DFT results

At the HSE06 level, Sr$_4$TiSnO$_8$ [C2/m] shows a calculated minimum direct band gap of 5.024 eV.
According to r2SCAN, ordered Ga$_{0.75}$Al$_{0.25}$As [Cm] (on the lattice of Ga3AlP4) (remark: without LO-TO splitting) has a highest Γ-point phonon frequency of 411 1/cm.